Calculated properties

| compound | symmetry | functional | average volume per atom [Å³/atom] |
|---|---|---|---|
| Li2MnCrO4 | C2/m | r²SCAN | 8.9 |